Computed values

We ran rev-vdW-DF2 on atomic H adsorbed on Ru(0001) precovered with 1.3 hfac per nm² (1.59 nm² cell, hfac: hexafluoroacetylacetonate) (remark: this method missed its lab check on clean surfaces; the clean surface's cell may differ in width) and found that its ΔE_ads relative to the clean surface (positive = weaker adsorption) is 0.01 eV.
When adsorbed CH3OH on Mo(110) with preadsorbed (CH3)3CN at 2.9 per nm² (surface cell area 1.75 nm²) is calculated with r²SCAN+rVV10//rev-vdW-DF2 (remark: the same calculation in rev-vdW-DF2 missed its lab check on clean surfaces; the clean surface's cell may differ in width), the ΔE_ads relative to the clean surface (positive = weaker adsorption) is 0.39 eV.
We ran r²SCAN+rVV10//rev-vdW-DF2 on AlI3 on Al-terminated θ-CuAl2(001) with 8.2 preadsorbed Cl atoms per nm² (surface cell area 1.46 nm²) (remark: the same calculation in rev-vdW-DF2 missed its lab check on clean surfaces; the surface itself rearranges; the layer rearranges into a higher form than its reference, and a lower one may exist; an adsorbed state may be short-lived; it binds differently on the clean surface) and found that its ΔE_ads relative to the clean surface (positive = weaker adsorption) is 1.16 eV.
When adsorbed SiHCl3 on CoSi(100) (mixed Co/Si termination, Cl precoverage 8.5 nm⁻²) (surface cell area 1.17 nm²) is calculated with optB88-vdW//rev-vdW-DF2 (remark: the same calculation in rev-vdW-DF2 missed its lab check on clean surfaces; the surface itself rearranges; a pose with a barely broken bond is lower; an adsorbed state may be short-lived; it may split as it lands; it binds differently on the clean surface), the ΔE_ads relative to the clean surface (positive = weaker adsorption) is 0.71 eV.
When NH2 on Rh(211) in the presence of preadsorbed EtCp (1.7 ligands/nm²) (surface cell area 1.78 nm²) is calculated with r²SCAN+rVV10//rev-vdW-DF2 (remark: the same calculation in rev-vdW-DF2 missed its lab check on clean surfaces; the slab's lower magnetic state isn't used; the clean surface's cell may differ in width), the ΔE_ads relative to the clean surface (positive = weaker adsorption) is 0.09 eV.
We ran RPBE//rev-vdW-DF2 on SiH3Cl adsorbed on Si-terminated IrSi(011) (axes b < a < c) precovered with 4.4 PF3 per nm² (1.57 nm² cell) (remark: the same calculation in rev-vdW-DF2 missed its lab check on clean surfaces; an adsorbed state may be short-lived) and found that its ΔE_ads relative to the clean surface (positive = weaker adsorption) is 0.04 eV.
When adsorbed SiH3Cl on NiSi(111) (mixed Ni/Si termination, CH2CHCH2 precoverage 1.7 nm⁻²) (surface cell area 1.16 nm²) is calculated with RPBE//rev-vdW-DF2 (remark: the same calculation in rev-vdW-DF2 missed its lab check on clean surfaces; it binds differently on the clean surface), the ΔE_ads relative to the clean surface (positive = weaker adsorption) is 0.05 eV.
When Co(acac)2 adsorbed on Si-terminated CoSi2(111) precovered with 4.7 I per nm² (1.49 nm² cell, acac: acetylacetonate) is calculated with optB88-vdW//rev-vdW-DF2 (remark: the same calculation in rev-vdW-DF2 missed its lab check on clean surfaces; it binds differently on the clean surface), the ΔE_ads relative to the clean surface (positive = weaker adsorption) is 0.82 eV.
We ran r²SCAN+rVV10//rev-vdW-DF2 on Ir(CH2CHCH2)(CO)3 adsorbed on Ir(111) precovered with 5.6 NH per nm² (1.61 nm² cell) (remark: the same calculation in rev-vdW-DF2 missed its lab check on clean surfaces; a bond is so stretched that an adsorbate may be little more than its pieces; a ligand is bound by another atom than usual; the layer rearranges into a higher form than its reference, and a lower one may exist; an adsorbed state may be short-lived; it may split as it lands; the layer has a lower arrangement that the search missed; the search may have missed a lower arrangement of the layer) and found that its ΔE_ads relative to the clean surface (positive = weaker adsorption) is 1.05 eV.